DFT results

formula, system, theory, Ru-I distance (center to ligand) [Å], Ru-C distance (center to ligand) [Å], C-Ru-C angle [degrees], smallest C-Ru-I angle [degrees], largest C-Ru-I angle [degrees], I-Ru-I angle [degrees]
gaseous RuI2(CO)2⁻, "doublet, anion of: dicarbonyldiiodoruthenium", ωB97X-D3(BJ), 2.690, 1.853, 93, 87, 180, 93